Calculated properties

Q: What does r2SCAN meta-GGA give for the YPdSn (20-21) surface in P-62m, No. 189?
A: The E_surf is 1.20 J m-2.

Task: estimate the DFT (PBEsol) result for the B2 ScIr (100) surface in Pm-3m, No. 221.
Answer: E_surf 2.45 J m-2

Q: What does r2SCAN+rVV10 give for the (0001) surface of ilmenite-type TlSbO3 in R-3?
A: The E_surf is 0.14 J m-2.

Q: What does r2SCAN+U+rVV10 give for the NiGeO3 (0001) surface in R-3, No. 148?
A: The E_surf is 1.30 J m-2.

Q: What does r2SCAN meta-GGA give for the (310) surface of Hf3Ge in P42/n?
A: The E_surf is 2.03 J m-2.

Q: What does r2SCAN meta-GGA give for the Ti6N (2-1-12) surface in P-31c, No. 163?
A: The E_surf is 2.14 J m-2.

Q: What does r2SCAN meta-GGA give for the Ca2LaGe4 (001) surface in Immm, No. 71?
A: The E_surf is 0.51 J m-2.

Q: What does r2SCAN meta-GGA give for the Al2Ti7O15 (201) surface in C2/m, No. 12?
A: The E_surf is 1.20 J m-2.